Simulation summary

When Sr4Sn3Si (#25) (uniaxial [001] strain of +3%) is calculated with LDA, the density of states within about 0.2 eV of the Fermi level is 0.444 states/eV per atom, the energy relative to the unstrained cell is 5.381 meV/atom and the uniaxial stress, positive in tension is 1.825 GPa. We ran MACE-MPA-0 (machine-learned potential) on TiTe3 (#123) and found that its energy of formation is -0.08 eV per atom. When Sr2Pd4As3Pb (#115) is calculated with optB88-vdW, the calculated band gap is 0.00 eV. When Sn5Se4Te (I4/mmm) is calculated with TASK, the reflectance at 589 nm is 55.25 %, the refractive index at 589 nm is 4.976, the extinction coefficient at 589 nm is 2.961, the refractive index at 193 nm is 0.729 and the extinction coefficient at 193 nm is 1.643. We ran EV93 on YbI2 (Pnnm) (+1.8% shear strain between [001] and [100]) (remark: 4f levels left out) and found that its median energy of the optical transitions is 7.281 eV. When Li4MnTe4 (I-42m) is calculated with r2SCAN, the volume is 28.5 Å³ per atom. When LiZrRhSn (#216) is calculated with LDA, the mean electron mass is 3.13 electron masses. We ran PBEsol on BaGeAs2O8 (#12) and found that its calculated smallest direct gap is 2.937 eV. When Pb2CdS3 (I4/mmm) is calculated with PBEsol, the volume is 24.0 Å³ per atom. We ran PET-OMat-S (machine-learned potential) on TlRhSe2 (#166) (lattice fixed to that of KRhSe2) and found that its bulk modulus is 43 GPa. When In8AlGaAs10 (#8) (uniaxial [010] strain of +1%) is calculated with PBEsol, the calculated band gap is 0.00 eV. When HfLi4Zn (#216) is calculated with WC, the density of states within about 0.2 eV of the Fermi level is 0.378 states/eV per atom. When HgZn2S2Te (P3m1) is calculated with Stillinger-Weber (force field), the lowest optical phonon at the zone centre (negative if imaginary) is 27.63 cm⁻¹. We ran PET-MAD-S 1.6 (machine-learned potential) on Ta3Ru3Ga2 (#160) and found that its energy of formation is -0.34 eV per atom. We ran LDA on Mo3GaC2 (#194) (remark: doubtful: it includes the strain energy of another functional's geometry) and found that its energy of formation is -0.10 eV per atom. When Ge3S2Te4 (P3m1) (at 4 GPa) is calculated with HSE06, the calculated band gap is 0.00 eV. We ran DD-RSH-CAM on CS2 (#136) ((001) biaxial strain, ε = +0.75%) and found that its calculated band gap is 5.95 eV. We ran optB88-vdW on AgCo3Al4 (#123) and found that its density of states within about 0.2 eV of the Fermi level is 0.537 states/eV per atom. We ran PBEsol on AgInSnTe4 (I-4) and found that its energy of formation is -0.18 eV per atom. When RhAg3Cu4 (I4/mmm) is calculated with PBEsol, the bulk modulus is 156 GPa. We ran LDA on SrTl2As2 (#166) and found that its calculated band gap is 0.00 eV. We ran WC on MgPtGa (#107) (remark: doubtful: it includes the strain energy of another functional's geometry) and found that its energy of formation is -0.64 eV per atom. When YTi2N3 (#139) ((001) biaxial strain, ε = -1%) is calculated with PBEsol, the energy relative to the unstrained cell is 3.889 meV/atom and the mean in-plane stress, positive in tension is -5.594 GPa. When V7Pd9 (I4/mmm) is calculated with MACE-MPA-0 (machine-learned potential), the elastic constant C44 is 104.8 GPa, the Poisson's ratio (Hill average) is 0.302, the longitudinal speed of sound in a polycrystal is 5.372 km/s, the transverse speed of sound in a polycrystal is 2.860 km/s and the elastic Debye temperature is 391.1 K.